DFT results

formula, space group, functional, result
AgAsO3, "R-3, No. 148", r²SCAN, average electron effective mass 0.29 m₀
C13H16O3Si, "Cc, No. 9", r²SCAN+rVV10, average QTAIM atomic volume of H 6.7 Å^3; average QTAIM atomic volume of Si 4.6 Å^3; average QTAIM atomic volume of C 10.5 Å^3; average QTAIM atomic volume of O 16.5 Å^3
Al4NiFeY2, "Amm2, No. 38", r²SCAN, stiffness matrix element C44 48.5 GPa; stiffness matrix element C55 56.5 GPa; stiffness matrix element C66 91.2 GPa
CoTbSi, "P4/nmm, No. 129", r²SCAN, stiffness matrix element C11 192 GPa; stiffness matrix element C12 30.1 GPa; stiffness matrix element C13 70.5 GPa; stiffness matrix element C33 125 GPa; stiffness matrix element C44 49.8 GPa; stiffness matrix element C66 99.1 GPa
USiSe, I4/mmm, r²SCAN, magnetisation μ0M 0.39 T; degree of spin polarisation at the Fermi energy 67 %
Rb2TiIBr5, I4mm, r²SCAN+rVV10, mean atomic volume 32.9 Å³/atom
Hf3Zr3RhBi2, P-62m, r²SCAN, electronic density of states N(EF) with SO coupling 0.61 per eV per atom
GaPtMnCr, "F-43m, No. 216", r²SCAN, N(EF) 0.74 per eV per atom
In2Mg2CaBa, "P-3m1, No. 164", r²SCAN, unscreened Drude ħω_p 3.13 eV; smallest eigenvalue of the unscreened plasma frequency tensor 2.81 eV; lowest plasmon energy 10.18 eV; Q_LSP (−ε′/ε″) at 633 nm 0.03; solar energy absorption of an opaque layer 46 %; T_lum (film thickness 10 nm) 30 %
BiIn3Se, "P2_1/m, No. 11", r²SCAN+rVV10, compression modulus 28 GPa
Zn2AuBa8, "C2/m, No. 12", r²SCAN, mean atomic volume 51.3 Å³/atom
AuV2C, "R-3m, No. 166", r²SCAN, computed SOC-corrected band gap 0.00 eV
FeRbCsF6, "I-4m2, No. 119", r²SCAN+U, Fe magnetic moment 3.27 μB
Pd2Ni2Ti2ZrAs4, "Pm, No. 6", r²SCAN, zirconium 4d occupation number per atom 3.1; normalized first moment of the occupied Zr 4d projected density of states about EF -2.99 eV; titanium 3d occupation number per atom 2.9; normalized first moment of the occupied Ti 3d projected density of states about EF -2.37 eV; nickel 3d occupation number per atom 8.9; normalized first moment of the occupied Ni 3d projected density of states about EF -2.43 eV
PdNi2Si2, "C2/m, No. 12", r²SCAN, "CIELAB lightness L* 77; a* -1; CIELAB b* (+ yellow, − blue) 7; C*ab 7"
PdSbO4, I41md, r²SCAN, magnetisation μ0M 0.17 T; degree of spin polarisation at the Fermi energy 99 %